Calculated properties

PBEsol gives interstitial fluorine diffusion in anatase (TiO2) (path: the lowest for long-range travel within one plane, charge +1) (remark: a rival form or path lies close; not checked against measurements) a lowest principal value of the saddle's elastic dipole less the ground state's orientation average (positive if it expands the crystal) of -0.2 eV, a middle principal value of the saddle's elastic dipole less the ground state's orientation average (positive if it expands the crystal) of 0.6 eV and a highest principal value of the saddle's elastic dipole less the ground state's orientation average (positive if it expands the crystal) of 2.1 eV. LC-ωPBE-D3(BJ)/SMD//B3LYP-D4 gives the cleavage of the Si-N bond in Si(NHSiH3)(OH)2-NHSiH3 (a Si3N4 model cluster) by aqueous F⁻ (1 M etchant, 3 more waters treated explicitly, associative channel) (remark: this method missed its lab check; the change with temperature is unreliable; ωB97M-V's Si-N barriers are far below those from measured etch rates) a log10 of the Eyring rate per bond in s⁻¹ (80 °C, 1 mol/L of etchant) of 0.5. RPBE//r2SCAN+rVV10 gives the etch step (*O)3Si(OH) + HF(g) → (*O)2SiF(OH) + *OH (HF breaking the Si-O back bond) on OH-terminated α-cristobalite SiO2(101) (4.9 single silanols/nm²) (1.63 nm² supercell) (remark: not checked against measurements) an adsorption energy before reaction (negative if bound) of -0.40 eV, a reaction energy (from the separated reactants to the product) of 0.70 eV and a reaction energy (from the separated reactants to the product, at the best site found) of -0.09 eV. r2SCAN+rVV10 predicts that SiCl4 adsorbed on the hydroxylated (1-102) surface of α-Al2O3 carrying 4.1 terminal and 4.1 bridging OH per nm² (not dissociated, surface concentration 0.82E14 cm-2) (remark: not checked against measurements; at best metastable, as a reacted form is lower in r2SCAN+rVV10) has an adsorption energy (negative if bound) of -1.21 eV.